According to r2SCAN+rVV10, trigonal Ag2BaS2 (P-3m1) has a crystallographic density D_x of 5.86 g/cm^3 and an atomization energy per atom of 4.00 eV per atom.